the aqueous conversion of [Hf(C2H5O2)(OH)5]²⁻ (octahedral, singlet, ligand bound by 1 alcohol O, protonated at alcohol O) to [Hf(C2H4O2)(OH)4]²⁻ (octahedral, singlet, ligand bound by 2 alcohol O), balanced by liquid water; ligand, in any protonation state: ethylene glycol
functional: LC-ωPBE-D3(BJ)/SMD//B3LYP-D4 with no outer waters
remark: not checked against measurements
ΔG⦵ at 25 °C: -6.1 kJ mol⁻¹

aqueous conversion of [Zr(P2O7)(H2O)6] (square antiprismatic, singlet, ligand bound by 2 phosphoryl O) to [Zr(HP2O7)(OH)(H2O)3] (pentagonal bipyramidal, singlet, ligand bound by 3 phosphoryl O, protonated at phosphoryl O), balanced by liquid water; ligand, in any protonation state: pyrophosphate
functional: PBE0-D3(BJ)/SMD//B3LYP-D4 with no outer waters
remark: not checked against measurements
ΔG⦵ at 25 °C: -20.8 kJ mol⁻¹

aqueous conversion of [TiO(C4H6O5)(H2O)4]²⁺ (distorted octahedral, singlet, ligand bound by 1 carboxyl O, protonated at alcohol O and carboxyl O ×2) to [Ti(C4H4O5)(H2O)4]²⁺ (octahedral, singlet, ligand bound by 1 alcohol O and 1 carboxyl O, protonated at carboxyl O), balanced by liquid water; ligand, in any protonation state: L-malate
functional: r2SCAN-D4/SMD//B3LYP-D4 with no outer waters
remark: not checked against measurements
ΔG⦵ at 25 °C: -25.4 kJ mol⁻¹

the aqueous conversion of [Y(C4H5O6)(H2O)6]²⁺ (dodecahedral, singlet, ligand bound by 1 alcohol OH and 1 carboxyl O, protonated at alcohol O, carboxyl O and coordinated alcohol O) to [Y(C4H5O6)(H2O)7]²⁺ (dodecahedral, singlet, ligand bound by 1 carboxyl O, protonated at alcohol O ×2 and carboxyl O), balanced by liquid water; ligand, in any protonation state: L-tartrate
functional: LC-ωPBE-D3(BJ)/SMD//B3LYP-D4 with no outer waters
remark: not checked against measurements
ΔG⦵ at 25 °C: 30.3 kJ mol⁻¹